Simulation summary

Task: estimate the r²SCAN result for Eu(CO3)F in C2.
Answer: density 5.54 g/cm³

Task: estimate the r²SCAN result for Ba$_{3}$LaRuIrO$_{9}$ in #186.
Answer: density 7.11 g/cm³

Task: estimate the r²SCAN result for YRe4Si2 in P42/mnm.
Answer: density 13.2 g/cm³

Q: What does r2SCAN+rVV10 give for K2CdZr(C2O4)4·8H2O in I-4?
A: The density is 2.38 g/cm³.

Q: What does r²SCAN give for La$_{2}$Ni$_{3}$ in #71?
A: The density is 7.94 g/cm³.

Q: What does r2SCAN+rVV10 give for C3H7CdCl2NO2 in Pna21?
A: The density is 2.67 g/cm³.

Task: estimate the r2SCAN+rVV10 result for lead(IV) sulfide (PbS$_{2}$) in #58 (remark: elastically unstable).
Answer: density 5.46 g/cm³

Task: estimate the r²SCAN result for Ti$_{3}$Fe$_{4}$P$_{4}$ in #71.
Answer: density 6.09 g/cm³

Q: What does r²SCAN give for Ti$_{7}$V$_{6}$ in #166?
A: The density is 5.27 g/cm³.

Task: estimate the r2SCAN+rVV10 result for HgAs$_{2}$ in #12 (remark: elastically unstable).
Answer: density 7.30 g/cm³

Task: estimate the r²SCAN result for CaIn2As2O7 in R32.
Answer: density 4.20 g/cm³

Q: What does r²SCAN give for AgAs$_{2}$O$_{6}$ in #15 (remark: elastically unstable)?
A: The density is 4.60 g/cm³.

Task: estimate the r²SCAN result for TaRhCu in Ama2.
Answer: density 13.2 g/cm³

Q: What does r²SCAN give for Ca$_{2}$La$_{2}$Y$_{3}$ in #65?
A: The density is 4.04 g/cm³.

Q: What does r2SCAN+rVV10 give for Ba2BiScS5 in Cmc21?
A: The density is 4.79 g/cm³.

Measurements on BiAlO3 (perovskite, R3c) find a density of 8.201 g/cm³ (from unit-cell volume).
Q: What does r²SCAN give for BiAlO$_{3}$ in #140?
A: The density is 8.81 g/cm³.